Computed values

Calculations on ordered W₀.₇₅Mo₀.₂₅Si₂ (space group #47) with RPBE yield a density of states within about 0.4 eV of the Fermi level of 0.134 states/eV per atom.
With PBE, we obtain for Sn replacing Ga in AlGa₂As₃ (space group #8) (1 of 10 replaced) a lattice constant a of 7.105 Å, a lattice constant b of 12.31 Å, a lattice constant c of 4.112 Å, a mean distance from the doped site to its 4 nearest neighbours of 2.677 Å and a change in volume per atom of 2.644 %.
Calculations on Li₅NCl₂(11-20) (space group #166) (7.2 Å thick) with MACE-MPA-0 (machine-learned potential) yield a surface energy of 0.50 J/m2.
With r2SCAN, we obtain for ordered Sn₀.₇₅Ge₀.₂₅ (space group #115) (with -1.6% equibiaxial strain applied parallel to (001)) a density of states within about 0.4 eV of the Fermi level of 0.071 states/eV per atom.
With LAK, we obtain for a neutral Ge-on-Si antisite defect (site 1 of 5) in ordered W₀.₇₅Mo₀.₂₅Ge₀.₂₅Si₁.₇₅ (space group #25) (periodic cell with 24 atoms) a density of states within about 0.4 eV of the Fermi level of 0.099 states/eV per atom.
With PBE, we obtain for the (11-20) surface of In2AlP2As (space group P3m1) (4.2 Å film) an electron affinity of 3.57 eV.
With r2SCAN+rVV10, we obtain for anti-CdCl2-type Y₂C(11-20) (10.7 Å thick) (remark: doubtful: it includes the strain energy of another functional's geometry) a surface energy of 1.52 J/m2.
With PBE, we obtain for H replacing O (next to 4 Li and 2 Ti) in TiLiO₂ (space group #123) (1 of 16 replaced) a density of states within about 0.4 eV of the Fermi level of 0.344 states/eV per atom.
Calculations on the (001) surface of orthorhombic PtSi (space group Pnma) (11.8 Å film) with PW91 yield a work function of 4.76 eV. In experiments on PtSi (Pnma), the work function is 5.4 eV (approximate mid-value of reported values).
With optB88-vdW, we obtain for a sheet of HfSSe (space group P21/m) (2 layers) (remark: doubtful: the result may have an error that comes from the set-up or the analysis) a mean electron mass of 0.41 m_e.
With PBE+D3(BJ), we obtain for ordered GaTe₀.₅Se₀.₅ (space group #164) a volume of 27.3 Å³/atom.
Calculations on a neutral interstitial O atom in AlBN₂ (space group #8) (periodic cell with 32 atoms) with LDA yield a calculated widest gap near the Fermi level of 2.060 eV and a calculated gap between filled and empty levels of 2.060 eV.
With PBE, we obtain for γ-MoC(11-20) (space group #187) (5.8 Å thick) a surface energy of 3.29 J/m2.
With PBEsol, we obtain for ordered Ta₀.₅Nb₀.₅C(100) (space group #12) (4.4 Å thick) a surface energy of 1.93 J/m2.
With PBE+D3(BJ), we obtain for a two-dimensional (2D) nanosheet of InBi₂SbS₂Te₄ (space group #6) (number of layers: 1) an energy of formation of -0.23 eV/atom.
Calculations on a thin (001)-oriented layer of NaAsF₆ (with a thickness of about 8 Å, orientation given in the ordered crystal's own axes) with LDA yield an ionization energy of 10.18 eV.
Calculations on zinc-blende CdO(110) (9.1 Å thick) with PBEsol yield an ionization energy of 5.72 eV.
With PBEsol, we obtain for ordered NaBr₀.₂₅Cl₀.₇₅ (space group #221) a transverse speed of sound in a polycrystal of 2.404 km/s and an elastic Debye temperature of 279.9 K.
Calculations on ordered Ta₀.₅Nb₀.₅VO₅ (space group #38) with PBE yield a volume of 15.9 Å³/atom.
With PBEsol, we obtain for a neutral Ge interstitial in Si4CGe3 (space group Amm2) (32-atom cell, from the pure elements) a defect formation energy of 0.13 eV.
Calculations on Sb replacing C in Si₄GeC₃ (space group #215) (1 of 12 replaced) with SevenNet-l3i5 (machine-learned potential) yield a substitution energy of 1.56 eV.
Calculations on Mn₂NF (space group #166) with PBE (remark: not the ground state) yield a density of states within about 0.4 eV of the Fermi level of 0.594 states/eV per atom, a spin polarisation near the Fermi level of 8.03 % and a largest spin moment on one atom of 2.581 μB.
With PBEsol, we obtain for CrF₃ (space group #167) a largest spin moment on one atom of 2.819 μB. Experiment gives it an ordered moment of 3 μB (rhombohedral VF3 type, for Cr, neutron diffraction).
Calculations on Ge2SSe (space group P21/m) with rev-vdW-DF2 yield a mean electron mass of 0.26 m_e.